transition-state theory with Eckart tunneling on r2SCAN-D4//ωB97X-D3(BJ) run on the gas-phase protolysis Al(C2H5)3 + HI → Al(C2H5)2I + C2H6 (remark: the same calculation in ωB97M-V missed its lab check on rates; overstated, as the saddle lies below the reactants) finished: base-10 logarithm of the limiting high-pressure rate constant k∞ in cm³ molecule⁻¹ s⁻¹ at 100 °C = -11.1, base-10 logarithm of the limiting high-pressure rate constant k∞ in cm³ molecule⁻¹ s⁻¹ at 200 °C = -11.6, base-10 logarithm of the limiting high-pressure rate constant k∞ in cm³ molecule⁻¹ s⁻¹ at 300 °C = -11.9, base-10 logarithm of the limiting high-pressure rate constant k∞ in cm³ molecule⁻¹ s⁻¹ at 400 °C = -12.0
transition-state theory with Eckart tunneling on PBE0-D3(BJ)//ωB97X-D3(BJ) run on the gas-phase reaction HfI4 + SiH(OSiH3)3 → HfHI3 + SiI(OSiH3)3, second reactant: a molecular model of a hydride; surface modeled: silica (remark: not checked against measurements; another of the model's groups binds in the highest saddle, which may lie too low) finished: base-10 logarithm of the limiting high-pressure rate constant k∞ in cm³ molecule⁻¹ s⁻¹ at 100 °C = -23.8, base-10 logarithm of the limiting high-pressure rate constant k∞ in cm³ molecule⁻¹ s⁻¹ at 200 °C = -22.1, base-10 logarithm of the limiting high-pressure rate constant k∞ in cm³ molecule⁻¹ s⁻¹ at 300 °C = -21.1, base-10 logarithm of the limiting high-pressure rate constant k∞ in cm³ molecule⁻¹ s⁻¹ at 400 °C = -20.3
transition-state theory with Eckart tunneling on ωB97M-V//ωB97X-D3(BJ) run on the gas-phase reaction MoH2Cp2 + Si(NH2)3 → MoHCp2 + SiH(NH2)3, second reactant: a molecular model of a K centre, which is a threefold Si with an unpaired electron; surface modeled: silicon nitride (remark: not checked against measurements; overstated, as the saddle lies below the reactants) finished: base-10 logarithm of the limiting high-pressure rate constant k∞ in cm³ molecule⁻¹ s⁻¹ at 100 °C = -9.5, base-10 logarithm of the limiting high-pressure rate constant k∞ in cm³ molecule⁻¹ s⁻¹ at 200 °C = -9.6, base-10 logarithm of the limiting high-pressure rate constant k∞ in cm³ molecule⁻¹ s⁻¹ at 300 °C = -10.0, base-10 logarithm of the limiting high-pressure rate constant k∞ in cm³ molecule⁻¹ s⁻¹ at 400 °C = -10.7
transition-state theory with Eckart tunneling on PW6B95-D3(BJ)//ωB97X-D3(BJ) run on the gas-phase abstraction SiH2I2 + H → SiH2I + HI finished: base-10 logarithm of the limiting high-pressure rate constant k∞ in cm³ molecule⁻¹ s⁻¹ at 100 °C = -11.8, base-10 logarithm of the limiting high-pressure rate constant k∞ in cm³ molecule⁻¹ s⁻¹ at 200 °C = -11.5, base-10 logarithm of the limiting high-pressure rate constant k∞ in cm³ molecule⁻¹ s⁻¹ at 300 °C = -11.2, base-10 logarithm of the limiting high-pressure rate constant k∞ in cm³ molecule⁻¹ s⁻¹ at 400 °C = -11.0
transition-state theory with Eckart tunneling on PW6B95-D3(BJ)//ωB97X-D3(BJ) run on gas-phase reaction Si(CH3)2(N(CH3)2)2 + HOSiH2OSiH2OH → Si(CH3)2(N(CH3)2)(OSiH2OSiH2OH) + HN(CH3)2, path: proton relay through the neighboring OH; second reactant: a molecular model of a pair of neighbouring silanols; surface modeled: silica (remark: not checked against measurements; the direct proton transfer may be lower; a far lower saddle may exist) finished: base-10 logarithm of the limiting high-pressure rate constant k∞ in cm³ molecule⁻¹ s⁻¹ at 100 °C = -29.4, base-10 logarithm of the limiting high-pressure rate constant k∞ in cm³ molecule⁻¹ s⁻¹ at 200 °C = -27.2, base-10 logarithm of the limiting high-pressure rate constant k∞ in cm³ molecule⁻¹ s⁻¹ at 300 °C = -25.8, base-10 logarithm of the limiting high-pressure rate constant k∞ in cm³ molecule⁻¹ s⁻¹ at 400 °C = -24.7
transition-state theory with Eckart tunneling on ωB97M-V//ωB97X-D3(BJ) run on the gas-phase reaction Hf(CH3O)3Cp + cyclo[OSiH2OSiH2OSiH2] → Hf(OSiH2OSiH2OSiH2(cyclo[CHCHCHCHCH]))(CH3O)3, second reactant: a molecular model of a siloxane ring of three Si; surface modeled: silica (remark: not checked against measurements) finished: base-10 logarithm of the limiting high-pressure rate constant k∞ in cm³ molecule⁻¹ s⁻¹ at 100 °C = -34.2, base-10 logarithm of the limiting high-pressure rate constant k∞ in cm³ molecule⁻¹ s⁻¹ at 200 °C = -30.4, base-10 logarithm of the limiting high-pressure rate constant k∞ in cm³ molecule⁻¹ s⁻¹ at 300 °C = -27.9, base-10 logarithm of the limiting high-pressure rate constant k∞ in cm³ molecule⁻¹ s⁻¹ at 400 °C = -26.1
transition-state theory with Eckart tunneling on r2SCAN-D4//ωB97X-D3(BJ) run on gas-phase oxidative addition Ru(Me-amd)2(CO) + NH3 → RuH(Me-amd)2(NH2)(CO), Me-amd: N,N'-dimethylacetamidinate (remark: the same calculation in ωB97M-V missed its lab check on rates; may be far slower at low pressure) finished: base-10 logarithm of the limiting high-pressure rate constant k∞ in cm³ molecule⁻¹ s⁻¹ at 100 °C = -23.9, base-10 logarithm of the limiting high-pressure rate constant k∞ in cm³ molecule⁻¹ s⁻¹ at 200 °C = -21.8, base-10 logarithm of the limiting high-pressure rate constant k∞ in cm³ molecule⁻¹ s⁻¹ at 300 °C = -20.4, base-10 logarithm of the limiting high-pressure rate constant k∞ in cm³ molecule⁻¹ s⁻¹ at 400 °C = -19.3
transition-state theory with Eckart tunneling on r2SCAN-D4//ωB97X-D3(BJ) run on gas-phase oxidative addition Ir(acac)(cod) + NH3 → IrH(acac)(NH2)(cod), acac: acetylacetonate, cod: 1,5-cyclooctadiene (remark: the same calculation in ωB97M-V missed its lab check on rates; may be far slower at low pressure) finished: base-10 logarithm of the limiting high-pressure rate constant k∞ in cm³ molecule⁻¹ s⁻¹ at 100 °C = -29.8, base-10 logarithm of the limiting high-pressure rate constant k∞ in cm³ molecule⁻¹ s⁻¹ at 200 °C = -26.4, base-10 logarithm of the limiting high-pressure rate constant k∞ in cm³ molecule⁻¹ s⁻¹ at 300 °C = -24.1, base-10 logarithm of the limiting high-pressure rate constant k∞ in cm³ molecule⁻¹ s⁻¹ at 400 °C = -22.4
transition-state theory with Eckart tunneling on PW6B95-D3(BJ)//ωB97X-D3(BJ) run on gas-phase ligand exchange Rh(C2H4)2Cp + AlCl3 → Rh(C2H4)2Cl + AlCpCl2 (remark: not checked against measurements; in ωB97M-V at 300 °C it's limited by the products' separation, so only an upper bound; a lower saddle may exist) finished: base-10 logarithm of the limiting high-pressure rate constant k∞ in cm³ molecule⁻¹ s⁻¹ at 100 °C = -26.3, base-10 logarithm of the limiting high-pressure rate constant k∞ in cm³ molecule⁻¹ s⁻¹ at 200 °C = -22.5, base-10 logarithm of the limiting high-pressure rate constant k∞ in cm³ molecule⁻¹ s⁻¹ at 300 °C = -20.0, base-10 logarithm of the limiting high-pressure rate constant k∞ in cm³ molecule⁻¹ s⁻¹ at 400 °C = -18.2
transition-state theory with Eckart tunneling on PBE0-D3(BJ)//ωB97X-D3(BJ) run on gas-phase proton-transfer reaction Al(C2H5)3 + CH3OH → Al(C2H5)2(CH3O) + C2H6 (remark: the same calculation in ωB97M-V missed its lab check on rates; overstated, as the saddle lies below the reactants) finished: base-10 logarithm of the limiting high-pressure rate constant k∞ in cm³ molecule⁻¹ s⁻¹ at 100 °C = -10.9, base-10 logarithm of the limiting high-pressure rate constant k∞ in cm³ molecule⁻¹ s⁻¹ at 200 °C = -11.6, base-10 logarithm of the limiting high-pressure rate constant k∞ in cm³ molecule⁻¹ s⁻¹ at 300 °C = -12.1, base-10 logarithm of the limiting high-pressure rate constant k∞ in cm³ molecule⁻¹ s⁻¹ at 400 °C = -12.4
transition-state theory with Eckart tunneling on r2SCAN-D4//ωB97X-D3(BJ) run on gas-phase reaction HfI4 + HOSiH2OSiH2OH → Hf(OSiH2OSiH2OH)I3 + HI, second reactant: a molecular model of a pair of neighbouring silanols; surface modeled: silica (remark: not checked against measurements; a proton relay through the neighboring OH wasn't searched, and can be far lower; another of the model's groups binds in the highest saddle, which may lie too low; overstated, as the saddle lies below the reactants) finished: base-10 logarithm of the limiting high-pressure rate constant k∞ in cm³ molecule⁻¹ s⁻¹ at 100 °C = -9.8, base-10 logarithm of the limiting high-pressure rate constant k∞ in cm³ molecule⁻¹ s⁻¹ at 200 °C = -10.8, base-10 logarithm of the limiting high-pressure rate constant k∞ in cm³ molecule⁻¹ s⁻¹ at 300 °C = -11.7, base-10 logarithm of the limiting high-pressure rate constant k∞ in cm³ molecule⁻¹ s⁻¹ at 400 °C = -12.3
transition-state theory with Eckart tunneling on r2SCAN-D4//ωB97X-D3(BJ) run on gas-phase oxidative addition Rh(acac) + N2H4 → Rh(acac)(NH2)2, acac: acetylacetonate (remark: the same calculation in ωB97M-V missed its lab check on rates; a ground state's spin is unsure; may be far slower at low pressure) finished: base-10 logarithm of the limiting high-pressure rate constant k∞ in cm³ molecule⁻¹ s⁻¹ at 100 °C = -9.4, base-10 logarithm of the limiting high-pressure rate constant k∞ in cm³ molecule⁻¹ s⁻¹ at 200 °C = -9.7, base-10 logarithm of the limiting high-pressure rate constant k∞ in cm³ molecule⁻¹ s⁻¹ at 300 °C = -10.3, base-10 logarithm of the limiting high-pressure rate constant k∞ in cm³ molecule⁻¹ s⁻¹ at 400 °C = -10.8
transition-state theory with Eckart tunneling on r2SCAN-D4//ωB97X-D3(BJ) run on vapor-phase conversion of NbCl5 to Nb(N(CH3)2)Cl4 by ligand exchange with SiH3N(CH3)2 (byproduct SiH3Cl) (remark: not checked against measurements) finished: base-10 logarithm of the limiting high-pressure rate constant k∞ in cm³ molecule⁻¹ s⁻¹ at 100 °C = -20.0, base-10 logarithm of the limiting high-pressure rate constant k∞ in cm³ molecule⁻¹ s⁻¹ at 200 °C = -19.2, base-10 logarithm of the limiting high-pressure rate constant k∞ in cm³ molecule⁻¹ s⁻¹ at 300 °C = -18.6, base-10 logarithm of the limiting high-pressure rate constant k∞ in cm³ molecule⁻¹ s⁻¹ at 400 °C = -18.1
transition-state theory with Eckart tunneling on ωB97M-V//ωB97X-D3(BJ) run on vapor-phase ligand metathesis of TiI4 with Si2H6 giving TiHI3 and SiH3SiH2I (remark: not checked against measurements) finished: base-10 logarithm of the limiting high-pressure rate constant k∞ in cm³ molecule⁻¹ s⁻¹ at 100 °C = -29.5, base-10 logarithm of the limiting high-pressure rate constant k∞ in cm³ molecule⁻¹ s⁻¹ at 200 °C = -26.3, base-10 logarithm of the limiting high-pressure rate constant k∞ in cm³ molecule⁻¹ s⁻¹ at 300 °C = -24.2, base-10 logarithm of the limiting high-pressure rate constant k∞ in cm³ molecule⁻¹ s⁻¹ at 400 °C = -22.7
transition-state theory with Eckart tunneling on r2SCAN-D4//ωB97X-D3(BJ) run on the gas-phase ligand exchange GaF3 + SiH2Cl2 → GaHF2 + SiHCl2F (remark: not checked against measurements) finished: base-10 logarithm of the limiting high-pressure rate constant k∞ in cm³ molecule⁻¹ s⁻¹ at 100 °C = -14.1, base-10 logarithm of the limiting high-pressure rate constant k∞ in cm³ molecule⁻¹ s⁻¹ at 200 °C = -14.2, base-10 logarithm of the limiting high-pressure rate constant k∞ in cm³ molecule⁻¹ s⁻¹ at 300 °C = -14.2, base-10 logarithm of the limiting high-pressure rate constant k∞ in cm³ molecule⁻¹ s⁻¹ at 400 °C = -14.2
transition-state theory with Eckart tunneling on PBE0-D3(BJ)//ωB97X-D3(BJ) run on gas-phase proton-transfer reaction SnCl2 + HCOOH → Sn(HCOO)Cl + HCl (remark: the same calculation in ωB97M-V missed its lab check on rates) finished: base-10 logarithm of the limiting high-pressure rate constant k∞ in cm³ molecule⁻¹ s⁻¹ at 100 °C = -14.9, base-10 logarithm of the limiting high-pressure rate constant k∞ in cm³ molecule⁻¹ s⁻¹ at 200 °C = -14.8, base-10 logarithm of the limiting high-pressure rate constant k∞ in cm³ molecule⁻¹ s⁻¹ at 300 °C = -14.6, base-10 logarithm of the limiting high-pressure rate constant k∞ in cm³ molecule⁻¹ s⁻¹ at 400 °C = -14.5
transition-state theory with Eckart tunneling on PW6B95-D3(BJ)//ωB97X-D3(BJ) run on gas-phase protolysis MoH2Cp2 + HI → MoHCp2I + H2 (remark: the same calculation in ωB97M-V missed its lab check on rates) finished: base-10 logarithm of the limiting high-pressure rate constant k∞ in cm³ molecule⁻¹ s⁻¹ at 100 °C = -21.5, base-10 logarithm of the limiting high-pressure rate constant k∞ in cm³ molecule⁻¹ s⁻¹ at 200 °C = -19.7, base-10 logarithm of the limiting high-pressure rate constant k∞ in cm³ molecule⁻¹ s⁻¹ at 300 °C = -18.5, base-10 logarithm of the limiting high-pressure rate constant k∞ in cm³ molecule⁻¹ s⁻¹ at 400 °C = -17.6
transition-state theory with Eckart tunneling on PBE0-D3(BJ)//ωB97X-D3(BJ) run on formation of SiF3 and H2 from SiHF3 and a free H atom via gas-phase abstraction finished: base-10 logarithm of the limiting high-pressure rate constant k∞ in cm³ molecule⁻¹ s⁻¹ at 100 °C = -12.4, base-10 logarithm of the limiting high-pressure rate constant k∞ in cm³ molecule⁻¹ s⁻¹ at 200 °C = -12.0, base-10 logarithm of the limiting high-pressure rate constant k∞ in cm³ molecule⁻¹ s⁻¹ at 300 °C = -11.7, base-10 logarithm of the limiting high-pressure rate constant k∞ in cm³ molecule⁻¹ s⁻¹ at 400 °C = -11.4
transition-state theory with Eckart tunneling on CCSD(T)//ωB97X-D3(BJ) run on the gas-phase addition RuO4 + SiH4 → RuO2(SiH3O)(OH) (remark: not checked against measurements; may be far slower at low pressure; its basis overbinds saddles with such heavy atoms, so the barrier is probably too low) finished: base-10 logarithm of the limiting high-pressure rate constant k∞ in cm³ molecule⁻¹ s⁻¹ at 100 °C = -17.3, base-10 logarithm of the limiting high-pressure rate constant k∞ in cm³ molecule⁻¹ s⁻¹ at 200 °C = -16.2, base-10 logarithm of the limiting high-pressure rate constant k∞ in cm³ molecule⁻¹ s⁻¹ at 300 °C = -15.5, base-10 logarithm of the limiting high-pressure rate constant k∞ in cm³ molecule⁻¹ s⁻¹ at 400 °C = -14.9
transition-state theory with Eckart tunneling on r2SCAN-D4//ωB97X-D3(BJ) run on the gas-phase reaction Al(CH3)3 + Si(OCH3)(OSiH3)3 → Al(CH3O)(CH3)2 + Si(CH3)(OSiH3)3, second reactant: a molecular model of a methoxy group; surface modeled: silica (remark: not checked against measurements) finished: base-10 logarithm of the limiting high-pressure rate constant k∞ in cm³ molecule⁻¹ s⁻¹ at 100 °C = -20.3, base-10 logarithm of the limiting high-pressure rate constant k∞ in cm³ molecule⁻¹ s⁻¹ at 200 °C = -19.6, base-10 logarithm of the limiting high-pressure rate constant k∞ in cm³ molecule⁻¹ s⁻¹ at 300 °C = -19.0, base-10 logarithm of the limiting high-pressure rate constant k∞ in cm³ molecule⁻¹ s⁻¹ at 400 °C = -18.6
transition-state theory with Eckart tunneling on PW6B95-D3(BJ)//ωB97X-D3(BJ) run on gas-phase reaction HfCl4 + SiF(OH)(OSiH3)2 → Hf(OSiF(OSiH3)2)Cl3 + HCl, second reactant: a molecular model of a silanol beside a fluoride; surface modeled: silica (remark: not checked against measurements; another of the model's groups binds in the highest saddle, which may lie too low; overstated, as the saddle lies below the reactants) finished: base-10 logarithm of the limiting high-pressure rate constant k∞ in cm³ molecule⁻¹ s⁻¹ at 100 °C = -15.3, base-10 logarithm of the limiting high-pressure rate constant k∞ in cm³ molecule⁻¹ s⁻¹ at 200 °C = -15.6, base-10 logarithm of the limiting high-pressure rate constant k∞ in cm³ molecule⁻¹ s⁻¹ at 300 °C = -15.7, base-10 logarithm of the limiting high-pressure rate constant k∞ in cm³ molecule⁻¹ s⁻¹ at 400 °C = -15.8
transition-state theory with Eckart tunneling on PBE0-D3(BJ)//ωB97X-D3(BJ) run on gas-phase abstraction Ru(C6H6)(chd) + NH2 → Ru(cyclo[CH2CHCHCHCHCH])(C6H6) + NH3, chd: 1,3-cyclohexadiene (remark: not checked against measurements) finished: base-10 logarithm of the limiting high-pressure rate constant k∞ in cm³ molecule⁻¹ s⁻¹ at 100 °C = -13.6, base-10 logarithm of the limiting high-pressure rate constant k∞ in cm³ molecule⁻¹ s⁻¹ at 200 °C = -13.6, base-10 logarithm of the limiting high-pressure rate constant k∞ in cm³ molecule⁻¹ s⁻¹ at 300 °C = -13.6, base-10 logarithm of the limiting high-pressure rate constant k∞ in cm³ molecule⁻¹ s⁻¹ at 400 °C = -13.5
transition-state theory with Eckart tunneling on r2SCAN-D4//ωB97X-D3(BJ) run on RhH(CO)4 + SiH4 → Rh(SiH3)(CO)4 + H2 (silylation, gas phase) (remark: not checked against measurements) finished: base-10 logarithm of the limiting high-pressure rate constant k∞ in cm³ molecule⁻¹ s⁻¹ at 100 °C = -40.3, base-10 logarithm of the limiting high-pressure rate constant k∞ in cm³ molecule⁻¹ s⁻¹ at 200 °C = -34.6, base-10 logarithm of the limiting high-pressure rate constant k∞ in cm³ molecule⁻¹ s⁻¹ at 300 °C = -30.9, base-10 logarithm of the limiting high-pressure rate constant k∞ in cm³ molecule⁻¹ s⁻¹ at 400 °C = -28.1
transition-state theory with Eckart tunneling on PBE0-D3(BJ)//ωB97X-D3(BJ) run on Al(N(CH3)2)3 + SiH4 → Al(N(CH3)2)2(SiH3) + HN(CH3)2 (silylation, gas phase) (remark: not checked against measurements) finished: base-10 logarithm of the limiting high-pressure rate constant k∞ in cm³ molecule⁻¹ s⁻¹ at 100 °C = -23.7, base-10 logarithm of the limiting high-pressure rate constant k∞ in cm³ molecule⁻¹ s⁻¹ at 200 °C = -21.4, base-10 logarithm of the limiting high-pressure rate constant k∞ in cm³ molecule⁻¹ s⁻¹ at 300 °C = -19.8, base-10 logarithm of the limiting high-pressure rate constant k∞ in cm³ molecule⁻¹ s⁻¹ at 400 °C = -18.6